formula & space group & system & theory & result \\
\hline
Pd6YCa & Pmma, No. 51 & - & r2SCAN & density 9.29 g/cm³; energy above competing phases 26 meV/atom; cohesive energy 4.55 eV/atom; states at Fermi level 0.63 per eV per atom \\
chalcopyrite LiInTe2 & I-42d & - & r2SCAN+rVV10 & volume 32.7 Å³ per atom \\
Ru: the Ru(0001) surface with 3 N and 3 H added, and 1 Ru removed, structure 61a1d3 & - & - & PBEsol & energy from the start 0.15 eV \\
NiThBC & P4/nmm, No. 129 & - & r2SCAN & volume 13.2 Å³ per atom \\
ScNi3Ru3P4 & Pm & (001) surface & PET-MAD & transition-state energy for splitting CO by a learned potential, which relaxed the structures 0.60 eV; adsorption energy of whole CO by a learned potential, which relaxed the structures -1.98 eV; energy of CO's fragments side by side by a learned potential, which relaxed the structures -2.33 eV \\
rutile-type PdF2 & P42/mnm & - & r2SCAN & computed band gap 1.45 eV \\
KZrS2 & R-3m & (10-17) surface & PBE & work function 2.14 eV \\
AgAcCaSi2 & Cmcm, No. 63 & (010) face & r2SCAN & work function 2.15 eV \\